DFT results

Calculations on Cr₂Ge₂TiZr (Pmc2₁) (double counting: fixed, bands: pbesol, kelvin: 600) with PBEsol+DMFT at 600 K with a fixed double counting, paramagnetic yield a gap in the paramagnetic DMFT spectral function of 0.0 eV, a ratio of the DMFT effective mass to the band mass of 2.52, a DMFT electronic specific heat coefficient per formula unit of 45.9 mJ/(mol K²), a local magnetic moment at long times in dynamical mean-field theory of 1.62 μ_B and an instantaneous on-site magnetic moment m_inst (DMFT) of 2.64 μ_B.
Calculations on Tl3Cu8Co2S8 (I4/mmm) (double counting: fixed, bands: r2scan, kelvin: 600) with r2SCAN+DMFT at 600 K with a fixed double counting, paramagnetic yield a gap in the paramagnetic DMFT spectral function of 0.0 eV, a maximum persistent local moment μ_loc (one Cartesian component, paramagnetic DMFT) of 0.71 μ_B and a largest single-axis instantaneous local moment from dynamical mean-field theory of 1.63 μ_B.
With r2SCAN+DMFT at 600 K with a fixed double counting, paramagnetic, we obtain for Fe₁₆ScTi₃Zr₄ (R3m) a gap in the paramagnetic DMFT spectral function of 0.0 eV, a largest single-axis instantaneous local moment from dynamical mean-field theory of 1.97 μ_B and a maximum persistent local moment μ_loc (one Cartesian component, paramagnetic DMFT) of 0.81 μ_B.
With PBEsol+DMFT at 600 K with a fixed double counting, paramagnetic, we obtain for YMn2Si2 (I4/mmm) (double counting: fixed, bands: pbesol, kelvin: 600) a gap in the paramagnetic DMFT spectral function of 0.0 eV, a local magnetic moment at long times in dynamical mean-field theory of 2.10 μ_B and an instantaneous on-site magnetic moment m_inst (DMFT) of 2.71 μ_B.
Calculations on Y2Fe2Pd (I4/mmm) (double counting: fixed, bands: r2scan, kelvin: 600) with r2SCAN+DMFT at 600 K with a fixed double counting, paramagnetic yield a gap in the paramagnetic DMFT spectral function of 0.0 eV, a maximum persistent local moment μ_loc (one Cartesian component, paramagnetic DMFT) of 1.77 μ_B and a largest single-axis instantaneous local moment from dynamical mean-field theory of 2.33 μ_B.
Calculations on Fe₄NaSn₁₂Y₃ (Pm3̄n) (double counting: fixed, bands: pbesol, kelvin: 600) with PBEsol+DMFT at 600 K with a fixed double counting, paramagnetic yield a gap in the paramagnetic DMFT spectral function of 0.0 eV, a ratio of the DMFT effective mass to the band mass of 1.52, a DMFT electronic specific heat coefficient per formula unit of 33.6 mJ/(mol K²), a maximum persistent local moment μ_loc (one Cartesian component, paramagnetic DMFT) of 0.62 μ_B and a largest single-axis instantaneous local moment from dynamical mean-field theory of 1.84 μ_B.
With r2SCAN+DMFT at 600 K with a fixed double counting, paramagnetic, we obtain for Fe₅PbY₁₂ (Immm) (double counting: fixed, bands: r2scan, kelvin: 600) a gap in the paramagnetic DMFT spectral function of 0.0 eV.
With r2SCAN+DMFT at 600 K with a fixed double counting, paramagnetic, we obtain for Mg₆S₂₄Sc₇Ti₅ (P3̄m1) (double counting: fixed, bands: r2scan, kelvin: 600) a gap in the paramagnetic DMFT spectral function of 0.0 eV, a maximum persistent local moment μ_loc (one Cartesian component, paramagnetic DMFT) of 0.66 μ_B and a largest single-axis instantaneous local moment from dynamical mean-field theory of 1.53 μ_B.